First-principles data

rhombohedral ScGaAl2O6 (R3, No. 146) was studied in PBE, where its mixing energy relative to ScAlO3 and GaAlO3 in the R3c structure equals 12.13 meV/atom.